{"compound": "MnMgRbCl6", "space_group": "C2", "method": "PBEsol", "Debye temperature derived from elastic moduli [K]": 194.1}
{"compound": "ScY2Mg", "space_group": "P4/mmm", "method": "optPBE-vdW", "Debye temperature derived from elastic moduli [K]": 242.9}
{"compound": "In2GaPdIr2Ta3", "space_group": "Amm2", "method": "PET-OMAD-S (machine-learned potential)", "Debye temperature derived from elastic moduli [K]": 303.5}
{"compound": "In3Ir2TiZr2", "space_group": "Amm2", "method": "PBEsol", "Debye temperature derived from elastic moduli [K]": 301.9}
{"compound": "NaLiMgCoF6", "space_group": "R3", "method": "MACE-MPA-0 (machine-learned potential)", "Debye temperature derived from elastic moduli [K]": 481.0}
{"compound": "AlGa2PtLa", "space_group": "Imm2", "method": "PBEsol", "Debye temperature derived from elastic moduli [K]": 282.1}
{"compound": "Zn3Mg2S3Te2", "space_group": "R3m", "method": "PBEsol", "Debye temperature derived from elastic moduli [K]": 264.2}
{"compound": "ScIn3Si4O14", "space_group": "R-3m", "method": "SevenNet-0 (machine-learned potential)", "Debye temperature derived from elastic moduli [K]": 643.2}